{"compound": "(101)-oriented alpha-cristobalite SiO2 with 4.9 Q3 Si-OH surface sites per nm²", "system": "band of the bend of OH bonded to In (mixed with the torsion of OH bonded to Si; the higher in wavenumber of 2 such; one mode per cell) at the reacting site after the step In-O-H* + HfCl4 → In-O-HfCl3* + HCl (earlier: InMe3 binds at O-H and loses Me as CH4, then H2O replaces the grafted group's Me with OH, releasing CH4 (twice)), A_cell = 1.6 nm²", "method": "rev-vdW-DF2", "remark": "such values missed their lab check in r2SCAN+rVV10; the product may have lower forms", "harmonic wavenumber [cm-1]": 892}